Computed values

Q: What does DD-PBE0 on HSE06 geometries give for a boron–nitrogen defect pair (B(Al)–N(i)) in wurtzite AlN (charge +1, spin 1, about Cs symmetry, nucleus: N with 1 B at 1.61 Å and 3 Al at 1.90 to 1.96 Å, 2.45 Å from the atom with the most spin, mean of 2 alike) (remark: the ground state is unsure)?
A: The isotropic ¹⁴N hfcc is 4.78 MHz, the nitrogen-14 anisotropic hyperfine parameter (A∥ − a)/2 is 1.23 MHz, the e²Qq/h (¹⁴N) is 1.41 MHz and the N↑ − N↓ in the atom's Voronoi cell is 0.041 electrons.